{"compound": "Rb2AuBi", "space_group": "Cmcm", "system": "Pt substituting for Au, 1 in 8", "method": "r2SCAN+rVV10", "net spin moment of the cell [μB]": 1, "largest spin moment on one atom [μB]": 0.273}
{"compound": "Ti2Cu3", "space_group": "I4/mmm, tetragonal", "method": "PBEsol+DMFT", "largest lasting moment of a d shell in the paramagnet [μB]": 0.390, "largest instantaneous moment of a d shell [μB]": 1.703, "mass enhancement of the quasiparticles": 1.370}
{"compound": "La2Pd4Al3Si", "space_group": "P-4m2", "system": "Pt substituting for Pd (site 2 of 3), 1 in 16", "method": "PET-OMat-S (machine-learned potential)", "substitution energy [eV]": -0.55}
{"compound": "8H-ZnS", "system": "iodine dopant on a sulfur site (I_S) (site 1 of 4), 1/32 substitution", "method": "r2SCAN", "substitution energy [eV]": 2.92}
{"compound": "Cu2NiO3", "space_group": "Pmmn, orthorhombic", "method": "r2SCAN", "remark": "not the ground state", "formation energy [eV per atom]": -0.81}
{"compound": "Zr6CO2", "system": "slab cut parallel to the (10-10) plane, ~15 Å thick, indexed on the ordered crystal's axes", "method": "HSEsol", "work function [eV]": 3.06}
{"compound": "InAl2N2P", "space_group": "Cm, monoclinic", "system": "neutral native phosphorus interstitial (P_i), vs. pure elements, 36 atoms/cell", "method": "HSE06", "remark": "doubtful: it includes the strain energy of another functional's geometry", "formation energy [eV]": 3.81}
{"compound": "(100) Y2Sc2AlN5 surface", "space_group": "C2/m, monoclinic", "system": "film thickness 18.8 Å", "method": "r2SCAN", "remark": "doubtful: the gap is so narrow that the bands may be crossed or inverted", "theoretical smallest direct gap [eV]": 0.145}